crystal; symmetry; system; functional; remark; result; measured
PtS₂; R-3m; -; r²SCAN+D4; -; "shear modulus 26 GPa; Young's modulus 65 GPa"; -
NaTaO3; R3c; -; r2SCAN; -; electronic permittivity by r2SCAN 4.61; -
Sc₄AsSe₄; I4/m; -; r2SCAN; -; volume 22.5 Å³ per atom; -
Cs₂MoO₃; Cmcm; -; r²SCAN+U; -; net moment 0.00 μB per atom; -
PdPtCd₂; P4/mmm; spin-orbit: if heavy; Ziman's formula (on r²SCAN's electron-phonon coupling, with PBEsol's spin-orbit correction); -; rise of the phonon-limited resistivity with temperature at 300 K in r2SCAN, with any correction for spin-orbit coupling 0.345 % per K; -
MgIrH2; P4/mmm; -; PBEsol; -; "shear modulus 64 GPa; Young's modulus 168 GPa"; -
ScTa3O6; R-3; -; r2SCAN; -; states at Fermi level 0.131 per eV per atom; -
anatase HfO₂; -; temperature: 300, grain: 20; HSE06; -; "lattice thermal conductivity in its best direction at 300 K by the Boltzmann equation in HSE06 22.71 W/(m K); mean lattice thermal conductivity with one isotope of each element at 300 K by the Boltzmann equation in HSE06 18.63 W/(m K); share of the heat-carrying phonons' scattering that is by four-phonon collisions at 300 K by the Boltzmann equation in HSE06 8.0 %; free path beyond which half of the heat is carried at 300 K by the Boltzmann equation in HSE06 45.4 nm; lattice thermal conductivity along a at 300 K by the Boltzmann equation in HSE06 22.71 W/(m K); lattice thermal conductivity along b at 300 K by the Boltzmann equation in HSE06 22.71 W/(m K)"; HfO2 (phase not stated): thermal conductivity = 1.7 W/(m K)
PtHfS₄; P-3m1; -; r²SCAN+rVV10; -; "shear modulus 31 GPa; Young's modulus 76 GPa"; -
Mg₂FeGaAl₂O₈; C222₁; -; Boltzmann equation in r²SCAN+U; without scattering by spins; "ratio of the best direction's lattice thermal conductivity to the worst's at 300 K by the Boltzmann equation in r2SCAN+U 1.05; lattice thermal conductivity in r2SCAN+U at 300 K in the worst direction 31.7 W/(m K); mean lattice thermal conductivity at 300 K by the Boltzmann equation in r2SCAN+U 32.19 W/(m K)"; -
K₂GeTe₄; Pnma; temperature: 300; Boltzmann equation in PET-MAD, on a structure that the potential relaxed and DFT didn't; -; mean width of the phonons, as a share of their frequency, at 300 K by the Boltzmann equation in a learned potential 9.37 %; -
Li₁₂Mg₅Al₁₂; I-43m; -; r2SCAN; -; net moment 0.00 μB per atom; -
ZnGa₂SnP₄; I-42m; -; r2SCAN; -; electronic permittivity by r2SCAN 9.96; -
NiTaO₄; I4₁md; temperature: 300; Boltzmann equation in the hybrid HSE06; without scattering by spins; "mean lattice thermal conductivity at 300 K by the Boltzmann equation in HSE06 10.70 W/(m K); lattice thermal conductivity in its worst direction at 300 K by the Boltzmann equation in HSE06 9.44 W/(m K); ratio of the best direction's lattice thermal conductivity to the worst's at 300 K by the Boltzmann equation in HSE06 1.40"; -
BeGaBO₄; I-4; -; r²SCAN, Reuss's bound at 300 K; -; Reuss bulk modulus at 300 K by r2SCAN 166.2 GPa; -
Zn₂CrSe₃; Imm2; -; r2SCAN; -; "largest atomic moment 3.48 μB; magnetisation 0.33 T; size of the spin polarisation at Fermi level 100 %; lead of parallel spins over the best other order 17 meV per magnetic atom"; -
AgMoOF₅; P-1; -; rev-vdW-DF2; -; "density 4.22 g/cm³; energy above competing phases -14 meV/atom"; -
Na2BaO; P4/nmm; -; r2SCAN; -; volume 29.2 Å³ per atom; -
BaCu₂O₄; I4₁/a; -; r2SCAN; -; energy of formation -1.40 eV per atom; -
AlMoO₃; R3c; temperature: 300, grain: 20, mass of: Al, mass: 96.0; Boltzmann equation in PET-OMat, on a structure that the potential relaxed and DFT didn't, with Al's mass set to 96; -; "mean lattice thermal conductivity at 300 K by the Boltzmann equation in a learned potential, with one element's mass changed 10.74 W/(m K); lattice thermal conductivity in its best direction at 300 K by the Boltzmann equation in a learned potential, with one element's mass changed 11.22 W/(m K); lattice thermal conductivity in its worst direction at 300 K by the Boltzmann equation in a learned potential, with one element's mass changed 10.49 W/(m K); ratio of the best direction's lattice thermal conductivity to the worst's at 300 K by the Boltzmann equation in a learned potential, with one element's mass changed 1.07; mean lattice thermal conductivity with one isotope of each element at 300 K by the Boltzmann equation in a learned potential, with one element's mass changed 10.86 W/(m K); mean width of the phonons, as a share of their frequency, at 300 K by the Boltzmann equation in a learned potential, with one element's mass changed 1.69 %"; -
Y₂Zr₃Rh₂ (001); C2/c; -; r2SCAN; -; work function 3.54 eV; -
ZnBe₃Se₄ (310); P-43m; -; r²SCAN+rVV10; -; surface energy 0.92 J/m²; -
PtTeSe; R3m; -; r²SCAN+rVV10; -; bulk modulus 39 GPa; -
WMo3Se8; P63/mmc; -; HSE06+D3; -; net moment 0.00 μB per atom; -